First-principles data

Q: What does DFT (r2SCAN) give for Hf5Be2P (I4/mcm)?
A: The magnetic moment is 0.50 μB per atom.

Task: estimate the DFT (r2SCAN) result for PtAuSn3Sb3 (P-1).
Answer: magnetic moment 0.00 μB per atom

Task: estimate the DFT (r2SCAN) result for Tl2Co3Se4 (Ibam).
Answer: magnetic moment 0.00 μB per atom

Q: What does DFT (r2SCAN) give for LiAg4As2 (R-3m)?
A: The magnetic moment is 0.00 μB per atom.

Q: What does hybrid DFT (HSE06) give for Cu3AlS3 (R-3)?
A: The magnetic moment is 0.00 μB per atom.

Q: What does r2SCANh give for Mg2ZnN2 (P63/mmc)?
A: The magnetic moment is 0.00 μB per atom.

Task: estimate the r2SCAN+U+rVV10 result for WNF3 (Imm2).
Answer: magnetic moment 0.00 μB per atom

Task: estimate the r2SCAN+U result for trirutile Cr2MoO6.
Answer: magnetic moment 0.00 μB per atom

Q: What does hybrid DFT (HSE06) give for NaMgAlP2 (P3m1)?
A: The magnetic moment is 0.00 μB per atom.

Q: What does r2SCAN+U give for MgMn3Fe8O16 (Pm)?
A: The magnetic moment is 0.54 μB per atom.

Q: What does DFT (r2SCAN) give for Al4SiO2N4 (R3m)?
A: The magnetic moment is 0.00 μB per atom.

Task: estimate the DFT (r2SCAN) result for P2O5 (Fdd2).
Answer: magnetic moment 0.00 μB per atom